Compound & Space group & Method & Remark & Magnetic moment [Bohr magnetons per atom] \\
\hline
Fe3NiO5F & P21, No. 4 & r²SCAN+U & - & 0.0 \\
AlB2-type TaB2 & P6/mmm & GGA-PBE & - & 0.0 \\
K3AcO3 & Pm-3m & r²SCAN & - & 0.0 \\
OsNF2 & Cc & r²SCAN & - & 0.0 \\
CaICl & C2/m, No. 12 & r²SCAN+rVV10 & - & 0.0 \\
NiBa2C2Te & P2/c, No. 13 & r²SCAN+rVV10 & - & 0.0 \\
Ti2MnCo2Sb3 (titanium manganese cobalt antimonide) & P31, No. 144 & r²SCAN & - & 0.5 \\
CsMnCrTe2 (cesium manganese chromium telluride) & Cccm, No. 66 & r²SCAN & - & 0.0 \\
K35PtF39 (potassium platinum fluoride) & P4/m, No. 83 & r²SCAN+rVV10 & - & 0.0 \\
KPdF3 (potassium palladium fluoride) & Pnma, No. 62 & GGA-PBE & - & 0.0 \\
VSe (vanadium selenide) & P4/nmm, No. 129 & r²SCAN+rVV10 & - & 0.0 \\
ordered GeTe0.75Se0.25 & R3m, No. 160 & r²SCAN+rVV10 & - & 0.0 \\
RbHgCl3 & P63/mmc & r²SCAN & - & 0.0 \\
Na5V3O8 (sodium vanadium oxide) & P1, No. 1 & r²SCAN & - & 0.2 \\
ordered W0.5Mo0.5Cl3 & C2, No. 5 & r²SCAN+U+rVV10 & - & 0.0 \\
Ni5SbO8 & Immm, No. 71 & r²SCAN+U & the magnetic order is undecided & 0.1 \\
Mn2FeF6 (manganese iron fluoride) & Pnnm, No. 58 & r²SCAN+U & - & 0.0 \\
PbZnIn2Se4 (lead zinc indium selenide) & Cmc21, No. 36 & r²SCAN+rVV10 & - & 0.0 \\
intermetallic NdMg3 & R-3m, No. 166 & GGA-PBE & 4f moments left out & 0.0 \\
intermetallic MgAgSn & F-43m, No. 216 & r²SCAN & - & 0.0 \\
LiMnP & Fddd & r²SCAN+rVV10 & - & 0.0 \\
MgSnP2 & Cc & r²SCANh & - & 0.0 \\
AcCuNb2O7 (actinium copper niobium oxide) & Amm2, No. 38 & r²SCAN & - & 0.0 \\
ZnNiF6 (zinc nickel fluoride) & R-3, No. 148 & r²SCAN & - & 0.0 \\